Calculated properties

r2SCAN+rVV10 run on (101)-oriented alpha-cristobalite SiO2 with 4.9 Q3 Si-OH surface sites per nm², band of the antisymmetric C-H stretch of CH3 bonded to N (the higher in wavenumber of 2 such; 5 modes per cell) at the reacting site after the step Mg-O-H* + Hf(NMe2)4 → Mg-O-Hf(NMe2)3* + HNMe2 (earlier: MgCp2 binds at O-H and loses Cp as CpH, then H2O replaces the grafted group's Cp with OH, releasing CpH), 1.6 nm² supercell (remark: such values missed their lab check in r2SCAN+rVV10; the product may have lower forms) finished: intensity-weighted band center in the harmonic approximation = 3061 cm⁻¹, anharmonic wavenumber ν̃_anh (Morse approximation) = 2931 cm⁻¹, harmonic frequency with H replaced by D = 2266 cm⁻¹